| crystal | symmetry | system | theory | remark | result |
|---|---|---|---|---|---|
| ThCr2Si2-type SrCo2Si2 | - | (100) surface plane, t_film = 7.8 Å | BLYP | - | work function 3.4 eV |
| orthorhombic Mo2C (molybdenum hemicarbide) | Pnnm | neutral carbon vacancy (V(C)), supercell of 24 atoms | vdW-DF2 | doubtful: the average over energy may be far from the value at the Fermi level itself, and can even change the other way | density of states within about 0.4 eV of the Fermi level 0.620 states/eV per atom |
| cubic CrNi7 | Fm-3m | - | PBEsol | - | density of states within about 0.4 eV of the Fermi level 1.562 states/eV per atom; spin polarisation near the Fermi level -7.23 %; largest spin moment on one atom 1.885 μB |
| trigonal Pd2CuIn | P3m1 | - | PBEsol | - | elastic Debye temperature 262.8 K |
| orthorhombic La3RhO7 | Cmcm | - | BLYP | doubtful: it includes the strain energy of another functional's geometry | energy of formation -2.8 eV/atom |
| La5Cu2Bi | I4/mcm | Sn substituting for Bi, 1 in 4 | PBEsol | - | substitution energy 0.2 eV |
| orthorhombic ordered Sn0.125Ge0.625Si0.25 | Amm2 | neutral germanium vacancy (V(Ge)) (site 2 of 4), 32-atom supercell, referenced to the pure elements | SCAN+rVV10 | doubtful: it includes the strain energy of another functional's geometry | defect formation energy 3.0 eV |
| tetragonal BaPtGe3 | I4mm | - | HSE06 | - | density of states within about 0.2 eV of the Fermi level 0.314 states/eV per atom |